Simulation summary

[binary-encounter-Bethe (BEB) theory on Hartree-Fock orbitals with an ωB97M-V threshold] gaseous RuMeCl2, name: dichloro(methyl)ruthenium (remark: not checked against measurements): electron-impact ionization rate coefficient (Maxwellian electrons, kT = 2 eV) = 2.5e-16 m³/s, electron-impact ionization rate coefficient (Maxwellian electrons, kT = 3 eV) = 2.3e-15 m³/s, electron-impact ionization rate coefficient (Maxwellian electrons, kT = 5 eV) = 1.7e-14 m³/s
[binary-encounter-Bethe (BEB) theory on Hartree-Fock orbitals with an ωB97M-V threshold] gaseous CoCp(CO)(CNMe), name: carbonyl(cyclopentadienyl)(methyl isocyanide)cobalt (remark: not checked against measurements; its ionization threshold is unsure): electron-impact ionization rate coefficient (Maxwellian electrons, kT = 2 eV) = 1.3e-15 m³/s, electron-impact ionization rate coefficient (Maxwellian electrons, kT = 3 eV) = 6.3e-15 m³/s, electron-impact ionization rate coefficient (Maxwellian electrons, kT = 5 eV) = 3.1e-14 m³/s, electron-impact ionization rate coefficient (Maxwellian electrons, kT = 10 eV) = 1.5e-13 m³/s